Computed values

When rhombohedral B4AlNSb4 (R3m, No. 160) is calculated with GGA-PBEsol, the ΔHf is 0.18 eV/atom.